| Formula | Symmetry | System | Functional | Remark | Isotropic component of the nickel-61 hyperfine tensor [MHz] |
|---|---|---|---|---|---|
| diamond cubic Si | Fd-3m | Ni_i-In_Si, charge 0, spin 1/2, about Cs symmetry, nucleus: Ni with 5 Si at 2.27 to 2.37 Å and 1 In at 2.53 Å, part of the defect and with the most spin | r²SCAN on HSE06 geometries | transition-metal guests' couplings missed their lab check; much of the isotropic part may be the PAW potential's error; the orbital term is left out, and may be large | 41.7 |